Computed values

With hybrid DFT (HSE06), we obtain for MgO in P6_3/m a calculated band gap of 4.88 eV. Measurements on MgO (Fm-3m) find a band gap of 7.7 eV (direct, optical). With MS-PBEl, we obtain for BaCu4As2 in Cmmm (ε_biax = +2.4% in the (100) plane, all other strains zero) a calculated band gap of 0.00 eV.